First-principles data

We ran DFT-r2SCAN on NbZn2Mg (space group P4/mmm) (on the lattice of NbZn2Al) and found that its density of states within about 0.2 eV of the Fermi level is 0.402 states/eV per atom, its mean Fermi velocity is 4.660 10⁵ m/s, its Drude plasma energy (mean over directions) is 4.388 eV, its Drude plasma energy (in the basal plane) is 4.516 eV, its Drude plasma energy (along c) is 4.122 eV and its resistivity times mean free path, ρλ (mean over directions) is 15.06 10⁻¹⁶ Ω m². When ZnTiO3 (space group P-1) (+2% biaxial strain in the (001) plane, other dimensions held) is calculated with DFT-PBEsol, the lowest optical phonon at the zone centre (negative if imaginary) is 50.50 cm⁻¹, the mean electronic relative permittivity is 3.999 and the long-wavelength refractive index (mean over directions) is 2.000. We ran OFR2 on orthorhombic tantalum niobium silicide (Ta2NbSi) (space group Ama2) (+1% biaxial strain in the (010) plane) and found that its calculated band gap is 0.0 eV. We ran DFT-HSE06 on rhombohedral Al3B2As5 (space group R3m) (-2.4% biaxial strain in the (10-10) plane) and found that its volume is 18 Å³ per atom. We ran DFT-PBEsol on monoclinic titanium zirconium nitride (Ti2Zr4N3) (space group Cm) and found that its bulk modulus is 187 GPa. We ran TASK on tetragonal ordered Ba0.5Sr0.5La2ZnO5 (space group I422) and found that its hole mass (harmonic mean over directions) is 1.122 m_e. When MgLu2SnO6 (space group R-3) is calculated with DFT (LDA), the bulk modulus is 128 GPa. We ran DFT-HSE06 on Pd5AgSe (space group P4/mmm) and found that its volume is 16 Å³ per atom. When orthorhombic intermetallic CaRhNi (space group Imma) is calculated with DFT-PBEsol, the longitudinal speed of sound in a polycrystal is 5.344 km/s, the transverse speed of sound in a polycrystal is 2.850 km/s and the elastic Debye temperature is 376.8 K. When rhombohedral ordered Ga0.5Al0.5P0.75Sb0.25 (space group R3m) is calculated with DFT-PBEsol, the lowest optical phonon at the zone centre (negative if imaginary) is 48.28 cm⁻¹, the mean lattice thermal conductivity at 300 K is 18.11 W/(m K), the lattice thermal conductivity across the c axis at 300 K is 21.71 W/(m K) and the mean lattice thermal conductivity at 300 K with a single isotope of each element is 18.52 W/(m K). We ran DFT-HSE06 on wurtz-stannite CZSiS and found that its formation energy is -0.7 eV per atom. When RuPd5 (space group P-62m) (+3% uniaxial strain along [11-20], other dimensions held) is calculated with DFT-r2SCAN (remark: without LO-TO splitting), the highest zone-center phonon frequency is 206 cm⁻¹. We ran DFT-r2SCAN on monoclinic AgCoSeS (space group Cm) and found that its volume is 19 Å³ per atom. We ran DFT-PBEsol on hexagonal aluminum indium arsenide (AlIn2As3) (space group P6_322) and found that its bulk modulus is 75 GPa. When hexagonal Zn3STe2 (space group P6_3mc) is calculated with GW (G0W0 from PBEsol), the calculated band gap is 1.2 eV. When Te2Se (space group P63mc) (+1% uniaxial strain along [1-100]) is calculated with rVV10 (remark: without LO-TO splitting), the highest zone-center phonon frequency is 178 cm⁻¹.